Computed values

SrGe2Bi (space group P4/mmm); vdW-DF3-opt1; density of states within about 0.2 eV of the Fermi level: 0.581 states/eV per atom
CsCl-type InLa; HISS; density of states within about 0.2 eV of the Fermi level: 0.319 states/eV per atom; mean Fermi velocity: 5.352 10⁵ m/s
orthorhombic Sn$_{3}$Si$_{6}$C (space group Imm2, No. 44), at 1 GPa; vdW-DF2; density of states within about 0.2 eV of the Fermi level: 0.140 states/eV per atom
tetragonal Ti$_{5}$Pt$_{3}$ (space group P-4m2, No. 115); hybrid DFT (HSE06); density of states within about 0.2 eV of the Fermi level: 0.511 states/eV per atom
monoclinic SiS$_{2}$F$_{5}$ (space group C2/m, No. 12), lattice fixed to that of SiSe$_{2}$F$_{5}$; GAM; density of states within about 0.2 eV of the Fermi level: 0.179 states/eV per atom
RuPd5 (space group P-62m), +1.5% uniaxial strain along [11-20]; DFT (r2SCAN); density of states within about 0.2 eV of the Fermi level: 1.848 states/eV per atom; energy relative to the unstrained cell: 1.800 meV/atom; uniaxial stress, positive in tension: 2.568 GPa
L12 TaIr$_{3}$ (space group Pm-3m, No. 221), at 4 GPa; hybrid DFT (HSE06); density of states within about 0.2 eV of the Fermi level: 0.212 states/eV per atom; mean Fermi velocity: 8.588 10⁵ m/s
trigonal HfSnS$_{2}$Te$_{2}$ (space group P3m1, No. 156); hybrid DFT (HSE06); density of states within about 0.2 eV of the Fermi level: 0.335 states/eV per atom
hexagonal Pt$_{3}$Cd (space group P-6m2, No. 187); PBEsol+SOC; density of states within about 0.2 eV of the Fermi level: 0.988 states/eV per atom
tetragonal BaMgAu$_{2}$Zn (space group I-4m2, No. 119); DFT (LDA); density of states within about 0.2 eV of the Fermi level: 0.412 states/eV per atom
monoclinic La$_{2}$AgGa$_{3}$ (space group Cm, No. 8); DFT-PBEsol; density of states within about 0.2 eV of the Fermi level: 0.501 states/eV per atom; shear modulus (Hill average): 42.35 GPa; Young's modulus (Hill average): 105.4 GPa; Drude plasma energy (mean over directions): 2.283 eV; resistivity times mean free path, ρλ (mean over directions): 35.90 10⁻¹⁶ Ω m²; Poisson's ratio (Hill average): 0.244
cubic IrPdSi (space group F-43m, No. 216); DFT (r2SCAN); density of states within about 0.2 eV of the Fermi level: 0.342 states/eV per atom; mean Fermi velocity: 8.800 10⁵ m/s; Drude plasma energy (mean over directions): 7.152 eV; resistivity times mean free path, ρλ (mean over directions): 9.374 10⁻¹⁶ Ω m²
orthorhombic Ta$_{3}$MoW$_{4}$ (space group Cmmm, No. 65); DFT (r2SCAN); density of states within about 0.2 eV of the Fermi level: 0.503 states/eV per atom
TaZnBi (space group I4/mmm); HISS+SOC; density of states within about 0.2 eV of the Fermi level: 0.326 states/eV per atom
D019 YMg$_{3}$; DFT-PBEsol; density of states within about 0.2 eV of the Fermi level: 0.850 states/eV per atom; shear modulus (Hill average): 21.17 GPa; Young's modulus (Hill average): 54.48 GPa; elastic constant C11: 71.59 GPa; elastic constant C12: 36.02 GPa; elastic constant C13: 19.37 GPa
tetragonal HfAsP (space group P4/nmm, No. 129); WC; density of states within about 0.2 eV of the Fermi level: 0.347 states/eV per atom
rhombohedral Sr$_{2}$CdCu (space group R3m, No. 160); vdW-DF3-opt1; density of states within about 0.2 eV of the Fermi level: 0.718 states/eV per atom; mean Fermi velocity: 4.664 10⁵ m/s
Cu3AsTe4 (space group I-42m), +1% uniaxial strain along [100]; DFT (LDA); density of states within about 0.2 eV of the Fermi level: 0.444 states/eV per atom
hcp Rh (space group P6$_{3}$/mmc, No. 194); DFT (LDA); density of states within about 0.2 eV of the Fermi level: 1.542 states/eV per atom; mean Fermi velocity: 4.305 10⁵ m/s; shear modulus (Hill average): 124.7 GPa; Young's modulus (Hill average): 330.8 GPa; elastic constant C11: 518.9 GPa; elastic constant C12: 202.7 GPa [expt.: Rh (Fm-3m): shear modulus = 153 GPa, Young's modulus = 386 GPa (293 K, 99% purity)]
TaZrCrMo3 (space group R3m); r2SCAN+rVV10 (remark: doubtful: the average over energy may be far from the value at the Fermi level itself, and can even change the other way); density of states within about 0.2 eV of the Fermi level: 0.581 states/eV per atom
tetragonal Ti$_{2}$WIn (space group P4/mmm, No. 123); DFT (r2SCAN); density of states within about 0.2 eV of the Fermi level: 0.588 states/eV per atom; mean Fermi velocity: 3.618 10⁵ m/s
hexagonal WNbS$_{2}$Se$_{2}$ (space group P-6m2, No. 187); HSE06+D3(BJ); density of states within about 0.2 eV of the Fermi level: 0.333 states/eV per atom; shear modulus (Hill average): 45.47 GPa; Young's modulus (Hill average): 111.9 GPa; elastic constant C11: 216.3 GPa; elastic constant C12: 60.87 GPa; elastic constant C13: 12.84 GPa
CuAl2-type Ta$_{2}$Ni (space group I4/mcm, No. 140), (001)-plane biaxial strain: -3%; DFT-PBEsol; density of states within about 0.2 eV of the Fermi level: 1.085 states/eV per atom; energy relative to the unstrained cell: 40.31 meV/atom; mean in-plane stress, positive in tension: -14.14 GPa
cubic YScRhNi (space group F-43m, No. 216); DFT-PBEsol; density of states within about 0.2 eV of the Fermi level: 0.590 states/eV per atom; mean Fermi velocity: 5.627 10⁵ m/s; shear modulus (Hill average): 36.91 GPa; Young's modulus (Hill average): 100.3 GPa; elastic constant C11: 164.2 GPa; elastic constant C12: 94.95 GPa
tetragonal Cu$_{3}$AlS$_{4}$ (space group I-42m, No. 121), uniaxially strained by +2.25% along [001]; vdW-DF3-opt2; density of states within about 0.2 eV of the Fermi level: 0.679 states/eV per atom
rhombohedral In$_{3}$S (space group R-3m, No. 166), lattice fixed to that of In$_{3}$Se; LAK; density of states within about 0.2 eV of the Fermi level: 0.320 states/eV per atom; mean Fermi velocity: 7.295 10⁵ m/s
cubic ordered Ge$_{0.375}$Sn$_{0.625}$ (space group P-43m, No. 215); hybrid DFT (HSE06); density of states within about 0.2 eV of the Fermi level: 0.013 states/eV per atom
ZrNiCuAl (space group F-43m), +0.75% biaxial strain in the (001) plane; DFT (r2SCAN); density of states within about 0.2 eV of the Fermi level: 0.424 states/eV per atom; mean Fermi velocity: 3.844 10⁵ m/s; energy relative to the unstrained cell: 0.817 meV/atom; mean in-plane stress, positive in tension: 1.308 GPa
tetragonal Au$_{4}$Cu$_{3}$ (space group I4/mmm, No. 139); DFT (LDA); density of states within about 0.2 eV of the Fermi level: 0.299 states/eV per atom
LaAl3 (space group Pm-3m); WC (remark: doubtful); density of states within about 0.2 eV of the Fermi level: 0.468 states/eV per atom; mean Fermi velocity: 5.856 10⁵ m/s
tetragonal Ca$_{2}$CdNSb (space group P4/mmm, No. 123); DFT (r2SCAN); density of states within about 0.2 eV of the Fermi level: 0.077 states/eV per atom
Hf2OSe (space group P63/mmc); hybrid DFT (HSE06); density of states within about 0.2 eV of the Fermi level: 0.190 states/eV per atom